Simulation summary

Bi3InSe6 (#36), Cd_In, substituted fraction x = 1/4 | DFT (LDA) (remark: doubtful: it includes the strain energy of another functional's geometry) | energy of substitution 1.15 eV
CrFe4Rh (#216), V_Fe⁰, 24 atoms/cell | DFT (PBEsol) (remark: doubtful) | average displacement of first-nearest-neighbor atoms away from the defect site -0.119 angstrom | largest host-atom relaxation distance 0.138 angstrom
Hf2PtSe4Te2 (#8) | rVV10 | ΔHf -0.78 eV atom⁻¹
Se2TeZn3 (#44), I_Se, substituted fraction x = 1/10 | r²SCAN+D4+SOC (remark: doubtful: it includes the strain energy of another functional's geometry) | energy of substitution 2.14 eV
Mg3FeO4 (Pm-3m) | mBEEF | V/N 9.4 Å^3/atom
chalcopyrite CuAlSe2 (I-42d), Hg substituting for Al, 1 in 8 | DFT (r2SCAN) | energy of substitution 2.33 eV
Al2Au2Sr (#139), (100) surface, thickness t = 8.6 Å | DFT (r2SCAN) | calculated energy band gap 0.00 eV
GaMg2 (#189) | SCAN | DOS within ~0.4 eV of EF 0.391 states/eV per atom